bare wurtzite ZnO(10-10), In atom (in C2H6In; bonded to 2 C, and to 2 O of the surface) of the adsorbed product of the step InMe3 → InMe2* + Me*, coverage 0.75 per nm²; PBEsol ΔSCF on r2SCAN+rVV10 geometries (remark: its lab check passed, but had no case like this; its calibration, in a metal, may not carry over; the product may have lower forms); BE(In 3d5/2) relative to E<sub>vac</sub> of the surface prior to adsorption (single-line experimental calibration) 449.88 eV
bare Co(0001) surface, In atom (in C2H6In; bonded to 2 C, and to 2 Co of the surface) of the adsorbed product of the step InMe3 → InMe2* + Me*, surface concentration Γ = 1.19 nm⁻²; PBEsol ΔSCF on r2SCAN+rVV10 geometries (remark: its lab check passed, but had no case like this; its calibration, in a metal, may not carry over; the product may have lower forms); binding energy of the In 3d5/2 photoemission line (zero at the Fermi level, calibrated using one measured line) 443.60 eV
bare In0.5Ga0.5As(110), surface In atom (bonded to 3 As, and to N of the adsorbate; 0.4 Å below the adsorbate-free surface's top heavy atom) beside intact adsorbed SiMe2(NMe2)2, coverage 0.69 per nm²; r2SCAN ΔSCF on r2SCAN+rVV10 geometries (remark: its lab check passed, but had no case like this; the alloy is an ordered stand-in; its calibration, in a metal, may not carry over); BE(In 3d5/2) relative to E<sub>vac</sub> of the surface prior to adsorption (single-line experimental calibration) 449.13 eV
bare InP(110), surface In atom (bonded to 3 P, and to S of the adsorbate; 0.5 Å below the adsorbate-free surface's top heavy atom) beside intact adsorbed H2S, coverage 0.68 per nm²; r2SCAN ΔSCF on r2SCAN+rVV10 geometries (remark: its lab check passed, but had no case like this; its calibration, in a metal, may not carry over); BE(In 3d5/2) relative to E<sub>vac</sub> of the surface prior to adsorption (single-line experimental calibration) 449.30 eV
amorphous InGaZnO<sub>4</sub> with a surface OH density of 6.9 nm⁻², surface In atom (bonded to 5 O; 3.8 Å below the adsorbate-free surface's top heavy atom) beside the adsorbed product of the step O-H* + O-AlCl2* → (O)2AlCl* + HCl (earlier: AlCl3 monomer binds at O-H and loses Cl as HCl), surface concentration Γ = 0.86 nm⁻²; PBEsol ΔSCF on r2SCAN+rVV10 geometries (remark: its lab check passed, but had no case like this; one small patch, and a learned potential made the glass; the surface is metastable, as it has a lower form; its calibration, in a metal, may not carry over; the product may have lower forms); BE(In 3d5/2) relative to E<sub>vac</sub> of the surface prior to adsorption (single-line experimental calibration) 449.01 eV
clean monoclinic ZrO<sub>2</sub>(-111) slab, In atom (bonded to 3 C, and to O of the surface) of intact adsorbed InMe3, surface concentration Γ = 0.75 nm⁻²; HSE06 ΔSCF on r2SCAN+rVV10 geometries (remark: its lab check passed, but had no case like this; its calibration, in a metal, may not carry over); BE(In 3d5/2) relative to E<sub>vac</sub> of the surface prior to adsorption (single-line experimental calibration) 448.81 eV
H_fcc/Ru(0001) at θ_H = 1, In atom (bonded to 3 Cl, and to Ru of the surface) of intact adsorbed InCl3, surface concentration Γ = 0.99 nm⁻²; r2SCAN ΔSCF on r2SCAN+rVV10 geometries (remark: its lab check passed, but had no case like this; its calibration, in a metal, may not carry over); binding energy of the In 3d5/2 photoemission line (zero at the Fermi level, calibrated using one measured line) 444.11 eV